DFT results

| Crystal | Symmetry | Method | Remark | Energy of mixing from BaGaAl and BaGaSi in the P4/nmm structure [meV/atom] |
|---|---|---|---|---|
| Ba2Ga2AlSi | P-4m2, No. 115 | r2SCAN+D3(BJ) | doubtful: it includes the strain energy of another functional's geometry | 15.09 |